Formula & System & Theory & Remark & Shortest Ru-Ru bond distance [Å] & Upper end of the Ru–Ru bond-length range [Å] & Ru–Si bond length to the adsorbate [Å] \\
\hline
0.25 ML O(hcp)/Ru(0001)-(2×2) & surface Ru atom (bonded to 9 Ru, and to Si of the adsorbate; 1.2 Å below the adsorbate-free surface's top heavy atom) beside reacted SiCl4 (split into Cl2Si (on O and Ru) and 2 × Cl (on Ru)), surface coverage 0.99 nm⁻² & r2SCAN+rVV10 & other products may be lower & 2.55 & 2.81 & 2.32 \\